formula; space group; system; theory; remark; result
Al₅As₃Se₃; Cm; carriers: both; a model fitted to full electron-phonon transport (PBEsol, on bands fitted to HSE06's); not converged; highest direction-averaged electron power factor (PF), modelled by a fit to full matrix elements 9.0 μW/(cm K²)
Ga4AlSb5; Imm2; temperature: 300; Boltzmann equation in PET-MAD, on a structure that the potential relaxed and DFT didn't; -; "relative coherence contribution to the lattice thermal conductivity at room temperature (BTE, machine-learned potential) 0.67 %; four-phonon scattering fraction for heat-carrying phonons at room temperature (BTE, MLIP) 19.7 %; phonon mean free path at 50% cumulative lattice thermal conductivity at room temperature (BTE, machine-learning potential) 1080.2 nm; phonon thermal conductivity along a at room temperature from the BTE with MLIP force constants 39.54 W m-1 K-1; phononic thermal conductivity κ_ph parallel to the crystallographic b axis at room temperature from the BTE with a machine learning potential (MLP) 30.55 W m-1 K-1; phonon thermal conductivity along the c axis at room temperature from the BTE with an ML potential 36.29 W m-1 K-1"
Pd₂Ca₂Ge; Fdd2; -; DFT (r2SCAN); -; heat of formation -0.8 eV/atom
LiScW2O8; C2/c; -; r2SCAN+rVV10; -; "shear elastic modulus 56 GPa; E-modulus 143 GPa"